Computed values

1. Sr2BiCl (space group R-3m): DFT-HSE06 calculated electronic band gap 1.1 eV
2. CaLa2InO (space group P4/mmm, tetragonal): DFT-PBEsol density of states within about 0.4 eV of the Fermi energy 0.569 states/eV per atom
3. LiAgZnSiSe3Te (space group P1, triclinic): DFT-r2SCAN electron effective mass m* 0.20 m_e
4. Sr2AgAl (space group P4/mmm, tetragonal): DFT-r2SCAN mass density 4.244 g/cm^3, mean distance to the closest neighbouring atom 3.395 Å, lattice constant a 3.842 Å, cell parameter along the c axis 8.219 Å, mean distance between the aluminum site and the 8 closest atoms 3.430 Å